DFT results

compound & case & functional & remark & saddle-point energy with respect to the gaseous reactant [eV] \\
\hline
the reaction MoOCl4* → MoOCl3* + Cl* on Mo(110) precovered with 5.3 Cl per nm² & 1.12 nm² cell & RPBE//rev-vdW-DF2 & the layer rearranges into a higher form than its reference, and a lower one may exist & -1.42 \\
the reaction Ru(C6H6)(tmm)* → Ru(tmm)* + C6H6* on Ru(0001) & tmm: trimethylenemethane & RPBE//rev-vdW-DF2 & the path may rise further; only an estimate, as no saddle converged & 1.37 \\
HCOOH(ads) → CHOH(ads) + O(ads) on Ir(111) at a F precoverage of 11.6 nm⁻² & surface cell area 1.03 nm² & rev-vdW-DF2 & this method missed its lab check on clean surfaces' barriers; any barrier to entering the layer is left out & 0.07 \\
O$_2$* dissociation to 2 O* on Cp/Rh(111) at 1.9 Cp/nm² & surface cell area 1.57 nm² & optB88-vdW//rev-vdW-DF2 & the same calculation in rev-vdW-DF2 missed its lab check on clean surfaces' barriers; any barrier to entering the layer is left out & -1.93 \\
reaction CuCl* → Cu* + Cl* on Al-terminated θ-CuAl2(001) precovered with 15.7 Al per nm² & surface cell area 1.46 nm² & rev-vdW-DF2 & this method missed its lab check on clean surfaces' barriers; the surface itself rearranges & -3.47 \\
SiCl$_3$N(CH$_3$)$_2$(ads) → N(CH$_3$)$_2$(ads) + SiCl$_3$(ads) on hexagonal MoSi$_2$(10$\bar{1}$1) (Si termination) & - & RPBE//rev-vdW-DF2 & - & 1.92 \\
AlH$_2$I* → AlH$_2$* + I* on Al/Rh-terminated RhAl(110) & - & rev-vdW-DF2 & this method missed its lab check; the barrier may be far too high, as the path may not begin at the reactant's lowest pose; the saddle is mainly another motion than the bond's breaking & -2.60 \\
the reaction Ni(iPr-amd)2* → Ni(CH3CH(CH3)NC(CH3)NC(CH3)CH3)(iPr-amd)* + H* on Al/Ni-terminated NiAl(110) precovered with 21.9 Ni per nm² & 1.64 nm² cell, iPr-amd: N,N'-diisopropylacetamidinate & r2SCAN+rVV10//rev-vdW-DF2 & the same calculation in rev-vdW-DF2 missed its lab check on clean surfaces' barriers; the barrier may be far too high, as the path may not begin at the reactant's lowest pose; the surface itself rearranges; may include the slab's own magnetism & -2.95 \\